r2SCAN+rVV10 run on amorphous Si–N–H (56 at.% Si, 15 at.% N and 29 at.% H, density 2.368 g/cm³) (remark: a learned potential made the glass) finished: E-modulus = 105 GPa, average CN = 3.80, mean nearest-neighbour bond distance = 2.106 Å, per-atom formation energy = -0.108 eV atom⁻¹, hydrostatic pressure P = 5.7 GPa
r2SCAN+rVV10 run on amorphous Si–H (68 at.% Si and 32 at.% H, density 1.885 g/cm³) (remark: a learned potential made the glass) finished: E-modulus = 59.8 GPa, average CN = 4.00, mean nearest-neighbour bond distance = 2.351 Å, per-atom formation energy = 0.199 eV atom⁻¹, hydrostatic pressure P = 0.12 GPa
r2SCAN+rVV10 run on amorphous Si–B–C–H (64 at.% Si, 18 at.% B, 5 at.% C and 13 at.% H, density 2.414 g/cm³) (remark: a learned potential made the glass) finished: E-modulus = 126 GPa, average CN = 4.21, mean nearest-neighbour bond distance = 2.174 Å, per-atom formation energy = 0.292 eV atom⁻¹, hydrostatic pressure P = 3.0 GPa
r2SCAN+rVV10 run on amorphous Si0.86C0.07N0.07 (density 2.412 g/cm³) (remark: a learned potential made the glass) finished: E-modulus = 128 GPa, mean nearest-neighbour bond distance = 2.234 Å, per-atom formation energy = 0.136 eV atom⁻¹, hydrostatic pressure P = -0.79 GPa
r2SCAN+rVV10 run on amorphous Si75C25 at 2.141 g/cm³ (remark: a learned potential made the glass) finished: E-modulus = 107 GPa, mean nearest-neighbour bond distance = 2.159 Å, per-atom formation energy = 0.342 eV atom⁻¹, hydrostatic pressure P = -4.9 GPa
r2SCAN+rVV10 run on amorphous Si–C–H (53 at.% Si, 40 at.% C and 7 at.% H, density 2.543 g/cm³) (remark: a learned potential made the glass) finished: E-modulus = 205 GPa, mean nearest-neighbour bond distance = 1.982 Å, per-atom formation energy = 0.178 eV atom⁻¹, hydrostatic pressure P = -6.4 GPa
r2SCAN+rVV10 run on amorphous C78H22 at 3.020 g/cm³ (remark: a learned potential made the glass) finished: E-modulus = 683 GPa, average CN = 3.79, mean nearest-neighbour bond distance = 1.509 Å, per-atom formation energy = 0.450 eV atom⁻¹, hydrostatic pressure P = 29 GPa
r2SCAN+rVV10 run on amorphous Si0.89B0.11 (density 2.267 g/cm³) (remark: a learned potential made the glass) finished: E-modulus = 115 GPa, mean nearest-neighbour bond distance = 2.298 Å, per-atom formation energy = 0.312 eV atom⁻¹, hydrostatic pressure P = -1.8 GPa
r2SCAN+rVV10 run on amorphous B–C–N–H (24 at.% B, 47 at.% C, 11 at.% N and 18 at.% H, density 2.426 g/cm³) (remark: a learned potential made the glass) finished: E-modulus = 281 GPa, average CN = 3.45, mean nearest-neighbour bond distance = 1.512 Å, per-atom formation energy = 0.0933 eV atom⁻¹, hydrostatic pressure P = 11 GPa
r2SCAN+rVV10 run on amorphous B–N–H (51 at.% B, 21 at.% N and 28 at.% H, density 2.017 g/cm³) (remark: a learned potential made the glass) finished: E-modulus = 172 GPa, average CN = 4.42, mean nearest-neighbour bond distance = 1.644 Å, per-atom formation energy = -0.378 eV atom⁻¹, hydrostatic pressure P = 4.9 GPa
r2SCAN+rVV10 run on amorphous C-N-Si (30 at.% N and 30 at.% Si, balance C, density 3.053 g/cm³) (remark: a learned potential made the glass) finished: E-modulus = 320 GPa, average CN = 3.45, mean nearest-neighbour bond distance = 1.686 Å, per-atom formation energy = -0.287 eV atom⁻¹, hydrostatic pressure P = 4.2 GPa
r2SCAN+rVV10 run on amorphous Si60C30O10 at 2.331 g/cm³ (remark: a learned potential made the glass) finished: E-modulus = 141 GPa, mean nearest-neighbour bond distance = 2.005 Å, per-atom formation energy = -0.151 eV atom⁻¹, hydrostatic pressure P = -4.8 GPa
r2SCAN+rVV10 run on amorphous Si–C–N–H (60 at.% Si, 10 at.% C, 11 at.% N and 19 at.% H, density 2.290 g/cm³) (remark: a learned potential made the glass) finished: E-modulus = 109 GPa, average CN = 3.83, mean nearest-neighbour bond distance = 2.144 Å, per-atom formation energy = -0.0126 eV atom⁻¹, hydrostatic pressure P = 0.079 GPa
r2SCAN+rVV10 run on amorphous Si–C–H (66 at.% Si, 25 at.% C and 9 at.% H, density 2.205 g/cm³) (remark: a learned potential made the glass) finished: E-modulus = 121 GPa, mean nearest-neighbour bond distance = 2.133 Å, per-atom formation energy = 0.258 eV atom⁻¹, hydrostatic pressure P = -5.1 GPa
r2SCAN+rVV10 run on amorphous C61Si20H19 at 2.383 g/cm³ (remark: a learned potential made the glass) finished: E-modulus = 211 GPa, average CN = 3.57, mean nearest-neighbour bond distance = 1.727 Å, per-atom formation energy = 0.347 eV atom⁻¹, hydrostatic pressure P = 2.5 GPa
r2SCAN+rVV10 run on amorphous Si–H (91 at.% Si and 9 at.% H, density 2.364 g/cm³) (remark: a learned potential made the glass) finished: E-modulus = 112 GPa, mean nearest-neighbour bond distance = 2.336 Å, per-atom formation energy = 0.264 eV atom⁻¹, hydrostatic pressure P = 3.3 GPa
r2SCAN+rVV10 run on amorphous Si0.78C0.22 (density 2.419 g/cm³) (remark: a learned potential made the glass) finished: E-modulus = 140 GPa, mean nearest-neighbour bond distance = 2.178 Å, per-atom formation energy = 0.265 eV atom⁻¹, hydrostatic pressure P = -3.3 GPa
r2SCAN+rVV10 run on amorphous Si0.64N0.36 (density 2.550 g/cm³) (remark: a learned potential made the glass) finished: E-modulus = 161 GPa, average CN = 3.65, mean nearest-neighbour bond distance = 2.009 Å, per-atom formation energy = -0.518 eV atom⁻¹, hydrostatic pressure P = -2.7 GPa
r2SCAN+rVV10 run on amorphous Si90N10 at 2.456 g/cm³ (remark: a learned potential made the glass) finished: E-modulus = 127 GPa, average CN = 3.88, mean nearest-neighbour bond distance = 2.258 Å, per-atom formation energy = 0.0915 eV atom⁻¹, hydrostatic pressure P = 1.3 GPa
r2SCAN+rVV10 run on amorphous C–H (59 at.% C and 41 at.% H, density 1.643 g/cm³) (remark: a learned potential made the glass) finished: E-modulus = 87.8 GPa, average CN = 3.29, mean nearest-neighbour bond distance = 1.452 Å, per-atom formation energy = 0.130 eV atom⁻¹, hydrostatic pressure P = 2.8 GPa
r2SCAN+rVV10 run on amorphous Si58C37H5 at 2.159 g/cm³ (remark: a learned potential made the glass) finished: E-modulus = 125 GPa, mean nearest-neighbour bond distance = 2.010 Å, per-atom formation energy = 0.287 eV atom⁻¹, hydrostatic pressure P = -4.8 GPa
r2SCAN+rVV10 run on amorphous Si-N (30 at.% N, balance Si, density 2.555 g/cm³) (remark: a learned potential made the glass) finished: E-modulus = 160 GPa, average CN = 3.69, mean nearest-neighbour bond distance = 2.070 Å, per-atom formation energy = -0.389 eV atom⁻¹, hydrostatic pressure P = -1.6 GPa
r2SCAN+rVV10 run on amorphous Si–C–N–H (45 at.% Si, 18 at.% C, 21 at.% N and 16 at.% H, density 2.093 g/cm³) (remark: a learned potential made the glass) finished: E-modulus = 114 GPa, mean nearest-neighbour bond distance = 1.882 Å, per-atom formation energy = -0.256 eV atom⁻¹, hydrostatic pressure P = -3.4 GPa
r2SCAN+rVV10 run on amorphous Si–N–H (77 at.% Si, 11 at.% N and 12 at.% H, density 2.251 g/cm³) (remark: a learned potential made the glass) finished: E-modulus = 106 GPa, mean nearest-neighbour bond distance = 2.250 Å, per-atom formation energy = 0.0606 eV atom⁻¹, hydrostatic pressure P = -0.95 GPa
r2SCAN+rVV10 run on amorphous Si0.5N0.25O0.08H0.17 (density 2.467 g/cm³) (remark: a learned potential made the glass) finished: E-modulus = 132 GPa, average CN = 3.52, mean nearest-neighbour bond distance = 1.942 Å, per-atom formation energy = -0.706 eV atom⁻¹, hydrostatic pressure P = 0.79 GPa
r2SCAN+rVV10 run on amorphous Si0.38C0.35O0.1H0.17 (density 1.880 g/cm³) (remark: a learned potential made the glass) finished: E-modulus = 97.6 GPa, mean nearest-neighbour bond distance = 1.861 Å, per-atom formation energy = -0.282 eV atom⁻¹, hydrostatic pressure P = -3.6 GPa
r2SCAN+rVV10 run on amorphous Si–C–H (20 at.% Si, 54 at.% C and 26 at.% H, density 1.998 g/cm³) (remark: a learned potential made the glass) finished: E-modulus = 115 GPa, mean nearest-neighbour bond distance = 1.744 Å, per-atom formation energy = 0.254 eV atom⁻¹, hydrostatic pressure P = -0.019 GPa
r2SCAN+rVV10 run on amorphous Si50H30N12B8 at 2.081 g/cm³ (remark: a learned potential made the glass) finished: E-modulus = 85.8 GPa, average CN = 3.85, mean nearest-neighbour bond distance = 2.120 Å, per-atom formation energy = -0.0573 eV atom⁻¹, hydrostatic pressure P = 1.4 GPa
r2SCAN+rVV10 run on amorphous Si66H28N6 at 2.152 g/cm³ (remark: a learned potential made the glass) finished: E-modulus = 83.9 GPa, average CN = 3.92, mean nearest-neighbour bond distance = 2.264 Å, per-atom formation energy = 0.101 eV atom⁻¹, hydrostatic pressure P = 2.7 GPa
r2SCAN+rVV10 run on amorphous Si65C29N6 at 2.643 g/cm³ (remark: a learned potential made the glass) finished: E-modulus = 196 GPa, mean nearest-neighbour bond distance = 2.054 Å, per-atom formation energy = 0.114 eV atom⁻¹, hydrostatic pressure P = -4.6 GPa
r2SCAN+rVV10 run on amorphous Si44N34H14O8 at 2.745 g/cm³ (remark: a learned potential made the glass) finished: E-modulus = 181 GPa, mean nearest-neighbour bond distance = 1.822 Å, per-atom formation energy = -0.909 eV atom⁻¹, hydrostatic pressure P = 2.4 GPa
r2SCAN+rVV10 run on amorphous Si44H39N17 at 1.821 g/cm³ (remark: a learned potential made the glass) finished: E-modulus = 52.7 GPa, mean nearest-neighbour bond distance = 2.063 Å, per-atom formation energy = -0.205 eV atom⁻¹, hydrostatic pressure P = -0.62 GPa